First-principles data

Formula	Symmetry	Theory	Volume [Å³ per atom]
monoclinic intermetallic W2MoAl8	C2/m	DFT-r2SCAN	14.9